Computed values

Within RPBE, H hopping between interstitial positions in rock-salt tantalum carbide (path: the lowest for long-range travel) (remark: not checked against measurements) is found to have a ΔP$_{iso}$, saddle minus orientation-averaged ground state, positive when expanding the crystal of -1.7 eV.